First-principles data

With r²SCAN, we obtain for the 121Sb Mössbauer spectrum of Sc4AuC2Sb [P-6m2] a Sb isomer shift relative to InSb of -0.71 mm/s, a Sb quadrupole coupling constant of 15.34 mm/s, an electric field gradient (EFG) Vzz at antimony nuclei of -35.0 ×10²¹ V/m² and a ηQ(Sb) of 0.00.
With r²SCAN, we obtain for the 121Sb Mössbauer spectrum of YbAgSb [Pnma] a Sb isomer shift relative to InSb of 1.56 mm/s, a Sb quadrupole coupling constant of -7.38 mm/s, an electric field gradient (EFG) Vzz at antimony nuclei of 16.8 ×10²¹ V/m² and a ηQ(Sb) of 0.56.
Calculations on the 121Sb Mössbauer spectrum of Sn3Bi3Sb [P-1] with r2SCAN+rVV10 yield a Sb isomer shift relative to InSb of -1.95 mm/s, a Sb quadrupole coupling constant of 2.70 mm/s, an electric field gradient (EFG) Vzz at antimony nuclei of -6.15 ×10²¹ V/m² and a ηQ(Sb) of 0.71.
With r2SCAN+rVV10, we obtain for the 121Sb Mössbauer spectrum of La4GeSbS2 [P2/m] a Sb isomer shift relative to InSb of 1.10 mm/s, a Sb quadrupole coupling constant of -1.05 mm/s, an electric field gradient (EFG) Vzz at antimony nuclei of 2.39 ×10²¹ V/m² and a ηQ(Sb) of 0.80.
With r2SCAN+rVV10, we obtain for the 121Sb Mössbauer spectrum of CsNaPdSb2 [Cmcm] a Sb isomer shift relative to InSb of -0.01 mm/s, a Sb quadrupole coupling constant of -9.60 mm/s, an electric field gradient (EFG) Vzz at antimony nuclei of 21.9 ×10²¹ V/m² and a ηQ(Sb) of 0.23.
With r²SCAN, we obtain for the 121Sb Mössbauer spectrum of Ba2PrSbO6 [R-3] a Sb isomer shift relative to InSb of 8.18 mm/s, a Sb quadrupole coupling constant of -0.09 mm/s, an electric field gradient (EFG) Vzz at antimony nuclei of 0.21 ×10²¹ V/m² and a ηQ(Sb) of 0.00.
Calculations on the 121Sb nuclear gamma resonance (NGR) spectrum of Ti₄C₂BiSb [P6̄m2, no. 187] with r²SCAN yield a Sb isomer shift relative to InSb of -0.07 mm/s, a Sb quadrupole coupling constant of 11.37 mm/s, an electric field gradient (EFG) Vzz at antimony nuclei of -25.9 ×10²¹ V/m² and a ηQ(Sb) of 0.00.
With r²SCAN, we obtain for the 121Sb nuclear gamma resonance (NGR) spectrum of La₅Sn₂Sb [I4/mcm, no. 140] a Sb isomer shift relative to InSb of 1.33 mm/s, a Sb quadrupole coupling constant of -0.01 mm/s, an electric field gradient (EFG) Vzz at antimony nuclei of 0.028 ×10²¹ V/m² and a ηQ(Sb) of 0.00.